Simulation summary

crystal, case, method, remark, shortest adsorbate-surface F(ads)···Zn(surf) contact (non-bonded) [Å], largest change in C–F bond distance upon adsorption [Å]
CF4 on hydroxylated wurtzite-phase ZnO(0001) carrying 5.6 μ-OH groups per nm², "undissociated, 0.92 molecules/nm²", r2SCAN+rVV10, the slab has an unscreened polarization field, 3.00, 0.006